Calculated properties

At the HSE06 level, Hf on Ga's site in zinc-blende GaP [F-43m] (in its lowest form at each charge) (remark: a charge isn't stable at this strain; not checked against measurements) shows a strain-induced change in formation energy of the defect in charge state -1 with the Fermi level at the valence band maximum, most favourable orientation, (001) biaxial strain of -2% of 36 meV and a strain-induced change in formation energy of the defect in charge state -1 with the Fermi level at the valence band maximum, most favourable orientation, (001) biaxial strain of +2% of -288 meV.